{"formula": "Ga4Al2P3Sb3", "sg": "#156", "case": "zinc substituting for gallium (site 4 of 4), 1 out of 12", "xc": "DFT-HSE06", "remark": "doubtful: it includes the strain energy of another functional's geometry", "substitution energy E_sub [eV]": 0.34}
{"formula": "Mg3Y3CuZnAl", "sg": "P-6", "case": "La substituting for Y, 1 in 9", "xc": "DFT-r2SCAN", "length of lattice vector a [Å]": 7.512, "unit-cell parameter c [Å]": 4.220, "average distance from the impurity site to the 11 nearest atoms [Å]": 3.306, "relative change in volume per atom [%]": 1.475}
{"formula": "RhPd5", "sg": "#123", "case": "(101) face, 10.6 Å slab", "xc": "DFT-r2SCAN", "remark": "doubtful", "DOS within ~0.2 eV of E_F [states/eV per atom]": 1.985}
{"formula": "SrLa3Ti4O12", "sg": "#25", "case": "fluorine substituting for oxygen (site 2 of 6), 1 out of 24", "xc": "DFT-r2SCAN", "substitution energy E_sub [eV]": 1.02}
{"formula": "Sc5In3N8", "sg": "#65", "case": "neutral nitrogen vacancy (next to 1 In and 5 Sc), supercell of 32 atoms", "xc": "DFT-r2SCAN", "avg. 1NN radial relaxation around the defect (+ outward, − inward) [Å]": 0.053, "largest displacement of a host atom [Å]": 0.319}
{"formula": "α-molybdenum diboride", "sg": "#191", "xc": "r²SCAN+SOC", "DOS within ~0.4 eV of E_F [states/eV per atom]": 0.471}
{"formula": "MgTiAu4", "sg": "#123", "xc": "DFT-PBEsol", "DOS within ~0.2 eV of E_F [states/eV per atom]": 0.729, "Hill-averaged shear modulus G_H [GPa]": 28.01, "isotropic Young's modulus in the Voigt–Reuss–Hill (VRH) scheme [GPa]": 78.89, "stiffness matrix element C11 [GPa]": 151.7, "stiffness matrix element C12 [GPa]": 151.2, "stiffness matrix element C13 [GPa]": 115.4}
{"formula": "NiHgF6", "sg": "#148", "case": "neutral lithium in an interstitial position, supercell of 32 atoms", "xc": "DD-r²SCANH", "calculated widest DOS gap near the Fermi level E_F [eV]": 1.715, "calculated E_LUMO − E_HOMO [eV]": 0.527, "net spin magnetisation per cell [μB]": 1, "maximum local spin moment [μB]": 0.512}
{"formula": "HgBr2 (mercuric bromide)", "sg": "#164", "case": "neutral interstitial bromine, supercell of 27 atoms, under bromine-rich conditions", "xc": "HSE06+D3(BJ)", "remark": "doubtful: it includes the strain energy of another functional's geometry", "energy of formation [eV]": 1.38}
{"formula": "ScInN2", "sg": "#156", "case": "yttrium substituting for scandium (site 2 of 2), 1 out of 8", "xc": "GW (G0W0 from HSE06)", "calculated widest DOS gap near the Fermi level E_F [eV]": 2.239, "calculated E_LUMO − E_HOMO [eV]": 2.239}
{"formula": "Sn7SiGe8", "sg": "#1", "case": "neutral antisite silicon on the tin sublattice (site 1 of 7), 32-atom simulation cell, with respect to the elemental phases", "xc": "PET-OMAD-S (machine-learned potential)", "energy of formation [eV]": 0.33}
{"formula": "TaCuGa2", "sg": "#123", "case": "hafnium substituting for tantalum, 1 out of 8", "xc": "DFT-PBEsol", "substitution energy E_sub [eV]": -0.91}
{"formula": "CoCu3Al4", "sg": "#123", "xc": "DFT-PBEsol", "stiffness matrix element C13 [GPa]": 119.1, "stiffness matrix element C33 [GPa]": 172.8, "stiffness matrix element C44 [GPa]": 97.49, "maximum local spin moment [μB]": 0.340, "Poisson's ratio ν_H in the Hill approximation": 0.290, "polycrystalline longitudinal sound velocity [km s⁻¹]": 6.299}
{"formula": "FeAlGe", "sg": "#129", "case": "(001) face, 5.5 Å slab", "xc": "rev-vdW-DF2", "calculated electronic band gap [eV]": 0.00}
{"formula": "La2CrIr3P4", "sg": "#115", "xc": "HSE12s", "remark": "not the ground state", "DOS within ~0.4 eV of E_F [states/eV per atom]": 0.251, "spin polarization near the Fermi level [%]": -4.11, "maximum local spin moment [μB]": 3.482}
{"formula": "Y2ZnMnO6", "sg": "#12", "case": "antimony substituting for manganese, 1 out of 4", "xc": "DFT-PBEsol", "remark": "doubtful: two programs disagree under PBEsol", "substitution energy E_sub [eV]": 2.40}